Simulation summary

r²SCAN+rVV10 with HSE06 band edges gives an I-42d AgAlSe2(103)/R3m MoS2(0001) junction a valence offset (film less substrate) of -0.435 eV and a conduction offset (film less substrate) of 0.466 eV. r²SCAN+rVV10 predicts that Cr(100)/1L-MoTe2 (remark: the sheet didn't stay whole) has a unrelaxed work of separation of 1.90 J/m², a spacing of 2.36 Å, a work function of the contact of 4.14 eV and a change of vacuum level on adding the sheet of 0.156 eV. r²SCAN+rVV10 predicts that I4/mmm ZrH2(101) on Fm-3m Cu(100), fit 3 has a work of separation of 2.48 J/m², a shortest distance across of 1.74 Å and a contact potential of -0.863 eV. HSE06 + SOC predicts that the In0.0625Al0.6875Ga0.25Sb/GaSb heterojunction, coherently strained to (001)-oriented InAs has an electron barrier from the first layer into the second of -0.375 eV, a hole barrier from the first layer into the second of -0.280 eV, a computed first layer's gap of 1.26 eV and a computed second layer's gap of 0.610 eV. r²SCAN+rVV10 predicts that Pm-3m CuAu3(100) on a Pnma YCuS2(100) substrate (remark: this method failed a lab check: work of separation) has a work of separation of 1.28 J/m². r²SCAN predicts that Ta/ZnSe(001) has an interface energy of 0.678 J/m². r²SCAN+rVV10 with HSE06 band edges gives a F-43m GaSb(110)/P42/mnm GeO2(110) junction a valence offset (film less substrate) of 3.58 eV and a conduction offset (film less substrate) of 0.448 eV. r²SCAN gives InTi on amorphous HfSiO4 (remark: a learned potential made the glass; this method failed a lab check: effective work function on HfO₂) an effective work function of 4.13 eV. r²SCAN+rVV10 predicts that P6/mmm YCu5(10-10) on a C2/m Ni3Sn4(100) substrate, lattice match 2 has a shortest distance across of 2.32 Å. r²SCAN+rVV10 with HSE06 band edges predicts that a P3121 AlPO4(10-10)/R-3 ZnPtF6(01-12) junction has a valence offset (film less substrate) of -1.15 eV and a conduction offset (film less substrate) of 2.42 eV. r²SCAN+rVV10 with HSE06 band edges gives a Fm-3m Cs2TeBr6(100)/F-43m GaAs(100) junction, lattice match 3 a valence offset (film less substrate) of -2.09 eV and a conduction offset (film less substrate) of -0.961 eV. r²SCAN+rVV10 with HSE06 band edges gives I4/mcm Nb5Si3(110) on Fm-3m K2Te(111), fit 2 (remark: this method failed a lab check: a barrier's change between two metals on one substrate) an electron barrier of -0.121 eV and a hole barrier of 2.90 eV. r²SCAN+rVV10 with HSE06 band edges predicts that a Fm-3m RbI(100)/P42/nmc HfO2(001) junction has a valence offset (film less substrate) of 1.76 eV and a conduction offset (film less substrate) of 0.0631 eV. r²SCAN+rVV10 predicts that P-6m2 MoP(10-10) on Fd-3m C(100) (remark: this method failed a lab check: work of separation) has a work of separation of 2.48 J/m². r²SCAN+rVV10 gives the BaF2(111)/Mo(110) interface a spacing of 2.33 Å. r²SCAN predicts that Cu/GaSb(110) has an interface energy of 0.858 J/m². r²SCAN+rVV10 gives P-4m2 Ga2AsP(100) [zincblende (110)] on I-42m Cu2WS4(001), fit 2 a work of separation of 0.297 J/m², a shortest distance across of 2.82 Å and an interface dipole of 0.442 eV. r²SCAN+rVV10 predicts that P-4m2 CdZnTe2(100) [zincblende (110)] on a P-31m SrSb2O6(10-11) substrate has a work of separation of 0.457 J/m², a shortest distance across of 1.89 Å and an interface dipole of -0.672 eV. r²SCAN+rVV10 predicts that Pm-3m CsBr(110) on a Fm-3m MgSe(100) substrate, lattice match 2 has a work of separation of 0.294 J/m², a shortest distance across of 2.71 Å and an interface dipole of -1.03 eV. r²SCAN+rVV10 with HSE06 band edges predicts that the rutile-type GeO2(100)/Au(111) interface has an electron barrier of -0.0342 eV. r²SCAN+rVV10 with HSE06 band edges gives a F-43m CdSe(110)/P63/mmc MoSe2(0001) junction, lattice match 2 a valence offset (film less substrate) of -0.671 eV and a conduction offset (film less substrate) of -0.682 eV. r²SCAN+rVV10 with HSE06 band edges gives F-43m ZnSe(110) on Pnma LaCrO3(100) a valence offset (film less substrate) of 1.44 eV and a conduction offset (film less substrate) of -0.628 eV. r²SCAN+rVV10 with HSE06 band edges predicts that a F-43m SiC(100)/I4/mmm Sr3Ti2O7(001) junction has a valence offset (film less substrate) of 0.159 eV and a conduction offset (film less substrate) of -1.07 eV. r²SCAN+rVV10 gives Fm-3m Ag(110) on an I-43d Sc4C3(110) substrate a shortest distance across of 2.22 Å and an interface dipole of 1.80 eV. r²SCAN gives L12 Fe3Ga in #221 a shear modulus of 60 GPa and a Young's modulus of 161 GPa. r²SCAN+rVV10 with HSE06 band edges gives a F-43m SiGe(110)/Pnma CaTiO3(100) junction, lattice match 2 a valence offset (film less substrate) of 3.84 eV and a conduction offset (film less substrate) of 0.925 eV. r²SCAN+rVV10 gives P63mc ZnO(11-20) on Pnma CaTiO3(010) a work of separation of 2.27 J/m², a shortest distance across of 1.94 Å and an interface dipole of -0.0314 eV. r²SCAN+rVV10 gives a vertical PbO/ZrSe3 heterostructure of monolayers a binding energy of 12.9 meV/Å², a spacing of 3.66 Å and an interface dipole of -0.237 eV. HSE06 + SOC predicts that the ZnxCd1−xTe (x = 0.125)/MgSe1−xTex (x = 0.875) heterojunction, coherently strained to (001)-oriented Zn0.25Cd0.75Te has an electron barrier from the first layer into the second of 0.797 eV, a hole barrier from the first layer into the second of 0.753 eV, a computed first layer's gap of 1.30 eV and a computed second layer's gap of 2.85 eV. r²SCAN+rVV10 gives Fm-3m Cu(110) on a R-3m Ge4As2Te7(0001) substrate (remark: this method failed a lab check: work of separation) a work of separation of 1.43 J/m². r²SCAN+rVV10 with HSE06 band edges predicts that a vertical MgCl2/GeI2 heterostructure of monolayers (remark: this method failed a lab check: barrier for holes) has a hole barrier from the lower sheet into the upper of 2.99 eV. HSE06 + SOC gives the In0.1875Al0.125Ga0.6875As/Al0.75Ga0.25As0.8125Sb0.1875 heterojunction, coherently strained to (001)-oriented GaAs an electron barrier from the first layer into the second of 0.261 eV, a hole barrier from the first layer into the second of 0.0684 eV, a computed first layer's gap of 1.23 eV and a computed second layer's gap of 1.56 eV.